Task: estimate the HSE result for a (110) slab of CoPtZn2 (Fm-3m) (t_film = 6.2 Å) (remark: doubtful).
Answer: spin polarisation near the Fermi level -1.52 %